{"compound": "oxygen vacancy near the interface of nitridation-treated SiO2 on the polar surfaces of 4H-SiC", "system": "nitrided SiO2/4H-SiC(0001) interface 1 (Si face), 3.0 Å into the a-SiO2, site coordinated by 2 Si", "method": "HISS", "remark": "one site in one model; shallow levels aren't counted; a lower state of another sort isn't counted", "lowest-formation-energy charge state with the Fermi level at the valence band edge of 4H-SiC [e]": 2, "q at EF = E_CBM (4H-SiC) [e]": 0.00}